Simulation summary

Compound; Symmetry; Case; Method; Remark; Calculated width of the largest electronic gap close to E_F [eV]
ordered ZnS0.75Te0.25; #160; neutral S monovacancy (V_S) (site 1 of 3), supercell of 32 atoms; B3LYP; doubtful; 0.953